[PBEsol] Fr2NaAlCl6 in No. 225, point defect Ca_{Na}, 1 out of 4: energy of substitution = 0.4 eV
[MACE-MPA-0+D3(BJ) (machine-learned potential)] AgIn5S4Se4 in No. 111, point defect Al_{In} (next to 2 S and 2 Se), 1 out of 10: energy of substitution = -0.9 eV
[optPBE-vdW] BaLaCuS3 in No. 62, point defect Pb_{Cu}, 1 out of 8 (remark: doubtful: it includes the strain energy of another functional's geometry): energy of substitution = 2.8 eV
[HSE06] LaNi4Si in No. 65, point defect Zr_{La}, 1 out of 6: energy of substitution = 0.1 eV
[HSE06] EuTaO4 in C2/c, N substituting for O (3-fold site), 1 in 16: energy of substitution = 5.5 eV
[PBEsol] ScTe2 in No. 12, point defect In_{Sc}, 1 out of 10: energy of substitution = 3.2 eV
[PBEsol] BeO in No. 136, point defect Se_{Be}, 1 out of 16: energy of substitution = 9.7 eV
[r2SCAN+SOC] Ti3Mo3Ru7 in No. 160, point defect W_{Mo} (next to 4 Mo and 12 Ru), 1 out of 12: energy of substitution = 0.1 eV
[vdW-DF2] Pt2Cu5Zn in No. 55, point defect Mn_{Cu} (site 3 of 3), 1 out of 20 (remark: doubtful: it includes the strain energy of another functional's geometry): energy of substitution = -0.3 eV
[PET-OMAD-S (machine-learned potential)] Sr6ZnIn in No. 12, point defect K_{Sr} (12-fold site), 1 out of 24: energy of substitution = 0.3 eV
[MACE-MPA-0+D3(BJ) (machine-learned potential)] AgIn3P2Se2 in No. 115, point defect Pb_{In} (next to 4 P), 1 out of 12: energy of substitution = 1.3 eV
[r2SCAN] Ti3SnO8 in No. 3, point defect P_{O} (site 2 of 4), 1 out of 16: energy of substitution = 7.0 eV
[PBEsol] AuCu2In in No. 119, point defect Ag_{Au}, 1 out of 9: energy of substitution = 0.4 eV
[r2SCAN] MgHf3Pd12 in P4/mmm, Zn substituting for Pd (site 1 of 5), 1 in 24: energy of substitution = -0.7 eV
[r2SCAN+rVV10] MoCrC2 in No. 164, point defect Ni_{Cr} (site 1 of 2), 1 out of 8: energy of substitution = 1.8 eV
[PBEsol] CoPtGe2 in No. 11, point defect Ru_{Co}, 1 out of 8: energy of substitution = 0.2 eV
[r2SCAN] Y6MnAs2 in P31m, Zn substituting for As, 1 in 6 (remark: doubtful): energy of substitution = 2.8 eV
[r2SCAN] ordered Hg0.5Zn0.5S in No. 115, point defect In_{Hg}, 1 out of 8 (remark: doubtful): energy of substitution = -0.3 eV
[HSE06] SrSiO3 in No. 2, point defect Y_{Sr} (site 3 of 3), 1 out of 6 (remark: doubtful: it includes the strain energy of another functional's geometry): energy of substitution = 1.3 eV
[rVV10] ScBi4SbTe9 in No. 8, point defect Pb_{Bi} (site 3 of 4), 1 out of 12: energy of substitution = 0.1 eV
[rev-vdW-DF2] RuB2 in No. 59, vanadium substitutional on Ru, 1 out of 8 (remark: doubtful: it includes the strain energy of another functional's geometry): energy of substitution = -1.1 eV
[r2SCAN+D3(BJ)] BaAuO2 in No. 194, point defect F_{O}, 1 out of 16: energy of substitution = -2.5 eV
[PBEsol] Ag6SiSO8 in No. 141, point defect Zr_{Ag} (5-fold site), 1 out of 12: energy of substitution = -4.6 eV
[PBEsol] fergusonite YNbO4 in C2/c, Sn substituting for Nb, 1 in 4: energy of substitution = 6.3 eV
[PET-OMat-S (machine-learned potential)] Pd7CuAs2 in No. 139, point defect Si_{As}, 1 out of 6: energy of substitution = -0.9 eV
[PBEsol] BaCu3O4 in No. 65, point defect Rb_{Ba}, 1 out of 4 (remark: doubtful): energy of substitution = 2.9 eV
[BEEF-vdW] Si in Ia-3, Cr substituting for Si, 1 in 64 (remark: doubtful: it includes the strain energy of another functional's geometry): energy of substitution = 1.5 eV
[optPBE-vdW] 6R-TaSe2 in R3m, Pt substituting for Ta (site 1 of 2), 1 in 8 (remark: doubtful: it includes the strain energy of another functional's geometry): energy of substitution = 1.9 eV
[PBEsol] ZnSiN2 in I-42d, Al substituting for Zn, 1 in 8: energy of substitution = 0.2 eV
[r2SCAN] A15 V3Co, point defect Rh_{Co}, 1 out of 8: energy of substitution = -0.7 eV
[TM] BiNbO4 in P-1, Be substituting for Bi (6-fold site), 1 in 4 (remark: doubtful: it includes the strain energy of another functional's geometry): energy of substitution = 0.1 eV
[PET-MAD-S 1.6 (machine-learned potential)] Hf4Ti4C5 in No. 160, point defect Cl_{C} (site 3 of 3), 1 out of 10: energy of substitution = 0.5 eV